Compound  Theory  Mean Bader basin volume (Nb) [Å³]  Mean Bader basin volume (Al) [Å³]
D022 niobium trialuminide  r²SCAN  20.9  14.1